r2SCAN+rVV10 predicts that the reaction B-N + H2O → B-OH + H-N of one molecule with one B-N bond in amorphous SiBCN with 8 at.% H (Si28B24N54C8H10 model) (at one 1.44 Å bond picked for a low product, with the attacked B bonded to 2 N and 1 C, and the leaving N to 1 H and 2 B at angles of 104° and 114° to the bond, with the molecule beside it, before it reacts) (remark: the glass is a bond-switching model) has a B(attacked)–N(leaving) distance of 1.43 Å, a B–O distance (attacked atom to the molecule's O) of 2.88 Å, a distance between the attacking molecule's oxygen and the transferring hydrogen of 0.98 Å and an internuclear distance r from the migrating H to the leaving-group N of 3.38 Å.